## hexagonal zinc selenide, substitutional Co impurity at the Zn site
r2SCAN with HSE06 band edges results
zero-phonon line for hole capture in charge state -1: 2.18 eV
lattice reorganization energy λ (h⁺ capture, initial q = -1): 0.20 eV
average vibrational quantum for hole capture by a center of charge -1: 21 meV
lower-bound estimate of the Huang–Rhys parameter S for hole trapping in charge state -1: 9.5
classical barrier ΔEb for non-radiative hole capture in the -1 charge state: 4.98 eV
luminescence band maximum for radiative capture of a hole by the defect with charge -1: 1.99 eV

## Br8 Ge3 Mn1 (R-3m, #166)
r2SCAN+U+rVV10 results
total magnetic moment per atom: 0.00 μ_B/atom